rev-vdW-DF2//r2SCAN+rVV10 gives the reaction Ga(OCH3)* + F* + CH3OH(g) → Ga(OCH3)2* + HF(g) at the added Ga atom (originally bonded to 6 F) on GaF3(01-12) plus one GaF3 unit (cell area 2.01 nm²) (remark: not checked against measurements; a state may be metastable) a reaction energy of ligand uptake of -0.22 eV. r2SCAN+rVV10 predicts that the reaction Zr(acac)2* + F* + Sn(acac)2(g) → Zr(acac)3* + SnF(acac)(g) at a top Zr atom (originally bonded to 6 F; already out on the surface, 6.4 Å from its lattice site) on fluorinated monoclinic ZrO2(-111), with 18.0 F per nm² (in a rebuilt form of the surface, 1.33 nm² cell) (remark: not checked against measurements; crowded by its periodic images; the surface has many rebuilt forms, and lower ones may exist; the surface is metastable, as it has a lower form) has a reaction energy of ligand uptake of -0.24 eV.